Calculated properties

Within r2SCAN+SOC, a substitutional La impurity at the Th site (La_Th) in orthorhombic ThTiB₄ (#65) (1-in-4 replacement) is found to have a DOS near EF (about ±0.4 eV) of 0.347 states/eV per atom.